TaTiCo5Ru (Pmm2)
functional: SevenNet-0 (machine-learned potential)
shear modulus (Hill average): 45.37 GPa
Young's modulus (Hill average): 125.7 GPa
highest zone-centre vibration of the computed cell: 240.0 cm⁻¹
Poisson's ratio (Hill average): 0.385
longitudinal speed of sound in a polycrystal: 4.811 km/s
transverse speed of sound in a polycrystal: 2.079 km/s

Ru3CuAl8 (Immm)
functional: r2SCAN+SOC
density of states within about 0.4 eV of the Fermi level: 0.228 states/eV per atom

Mo9NiSi6 (C2), neutral missing Mo atom (6-fold site), supercell of 32 atoms
functional: DFT-PBEsol
density of states within about 0.4 eV of the Fermi level: 0.555 states/eV per atom

M-type lutetium tantalate, Bi atom occupying a Lu lattice site, 1 in every 4 substituted
functional: DD-RSH-CAM
computed widest gap near the Fermi level: 5.873 eV
computed gap between filled and empty levels: 5.873 eV

Li10ZnAgCu2 (C2)
functional: DFT-PBEsol
energy of formation: -0.03 eV per atom

Sr2Pt3AuGa4 (C222)
functional: DFT-HSE06
density of states within about 0.4 eV of the Fermi level: 0.378 states/eV per atom

Zr2AuAl2 (C2/m), Pd atom occupying an Au lattice site, 25% Pd doping
functional: DFT-r2SCAN
density of states within about 0.4 eV of the Fermi level: 0.598 states/eV per atom

Al2BPAs2 (P3m1), (11-20) surface plane, 7.5 Å thick layer
functional: DFT-HSE06
computed band gap: 1.40 eV